{"compound": "amorphous W70B18Nb12", "method": "r2SCAN meta-GGA", "remark": "a learned potential made the glass", "density [g/cm^3]": 15.9}